Calculated properties

InAl2Sb3 in Cc by DFT-HSE06 => calculated bandgap 1.62 eV
Sr2La3Nb3O14 in No. 5 by DFT-HSE06 => calculated bandgap 4.26 eV
Zn2AsI in No. 122 by DFT-HSE06 => calculated bandgap 2.30 eV
Ba4Ca2NdAgHf8O24 in No. 6 by DFT-r2SCAN (remark: 4f levels left out) => calculated bandgap 4.20 eV